| crystal | space group | case | functional | remark | largest local magnetic moment (spin contribution) [Bohr magnetons] |
|---|---|---|---|---|---|
| MnVAs2Br2 | Pm | at 0.5 GPa | DFT (PBE) | - | 2.872 |
| Ca$_{7}$CoPt$_{2}$O$_{12}$ (calcium cobalt platinum oxide) | C2 | - | r2SCAN meta-GGA | - | 2.640 |
| CoZnO2 | P3m1 | - | LDA+U | not the ground state | 2.726 |
| Nd$_{2}$PdO$_{4}$ (neodymium palladium oxide) | I4/mmm | constrained to the Nd$_{2}$CuO$_{4}$ lattice | DFT (PBEsol) | - | 2.740 |